DFT results

According to r²SCAN, NaIrTl2H6 [#164] has a mean Bader charge (Na) of 0.85 e, a mean Bader charge (Ir) of 0.07 e, a mean Bader charge (Tl) of 0.54 e and a mean Bader charge (H) of -0.33 e.